Simulation summary

calcium diazide (space group Fddd) by evGW0 => calculated band gap 7.1 eV
KZnCO₃F (space group P-6c2) by an optimally tuned hybrid with spin-orbit coupling => calculated band gap 8.5 eV